DFT results

According to r²SCAN, the Ag2FeGeSe4 (010) surface in Pmn21 (terminated by Ag2Se2 over FeGeSe) has an isotropic part of the surface stress tensor (positive for tension) of 0.3 N/m.

At the r²SCAN level, the (111) surface of V3Sn in Pm-3n (ending in half a plane of V over Sn) shows an isotropic part of the surface stress tensor (positive for tension) of 1.4 N/m.

At the r²SCAN level, the (001) surface of CuCd2InS4 in I-42m (ending in half a plane of Cd over 2 S) shows an isotropic part of the surface stress tensor (positive for tension) of 0.0 N/m.

According to r²SCAN, the B7CrHo3 (100) surface in Cmcm (terminated by B7CrHo3 over B7CrHo3) has an isotropic part of the surface stress tensor (positive for tension) of 2.5 N/m.

At the r²SCAN+rVV10 level, the CdNa2Sb2Yb (010) surface in Pmc21 (terminated by Na over Sb) shows an isotropic part of the surface stress tensor (positive for tension) of -0.2 N/m.

According to r²SCAN, the Ca3O7Ti2 (001) surface in I4/mmm (terminated by O over Ca) has an isotropic part of the surface stress tensor (positive for tension) of 1.4 N/m.

At the r²SCAN level, the orthorhombic BFe3 (100) surface (terminated by Fe over B) shows an isotropic part of the surface stress tensor (positive for tension) of 2.0 N/m.

According to r²SCAN, the MoO4W (01-1) surface in P-1 (terminated by 2 O over WMo) has an isotropic part of the surface stress tensor (positive for tension) of -0.2 N/m.

At the r²SCAN level, the (010) surface of CuInS2 in Pna21 (ending in S over CuIn) shows an isotropic part of the surface stress tensor (positive for tension) of 0.1 N/m.

According to r²SCAN, the Bi2GaO5 (20-1) surface in C2/c (terminated by O over O and Bi) has an isotropic part of the surface stress tensor (positive for tension) of 0.7 N/m.

According to r²SCAN, the (211) surface of Cr3Ge in Pm-3n (ending in Cr over CrGe) has an isotropic part of the surface stress tensor (positive for tension) of -0.7 N/m.

At the r²SCAN level, the (001) surface of TaVW in Imma (ending in half a plane of V over Ta) shows an isotropic part of the surface stress tensor (positive for tension) of 3.7 N/m.